Calculated properties

AlN (P63mc), ordered alloy with As on 1 of 8 N sites, wurtzite structure, neutral Al8N7As cell of symmetry P3m1, in shear on (10-10) along [-12-10], other stresses relaxed by r2SCAN -> length of the most stretched Al–N bond at 15.8% shear strain 2.047 Å, length of the most stretched Al–N bond at 17.5% shear strain 2.066 Å, length of the most stretched Al–N bond at 19.2% shear strain 2.088 Å, length of the most stretched Al–N bond at 21% shear strain 2.113 Å, length of the most stretched Al–N bond at 24.5% shear strain 2.165 Å, length of the most stretched Al–N bond at 28% shear strain 2.222 Å